{"formula": "H2CdO2", "case": "two-dimensional (2D) nanosheet", "xc": "HSE06@PBE", "CBM depth below vacuum [eV]": 1.83}
{"formula": "Sb2Te3 (antimony tritelluride)", "case": "two-dimensional (2D) nanosheet", "xc": "r2SCAN meta-GGA", "CBM depth below vacuum [eV]": 4.27}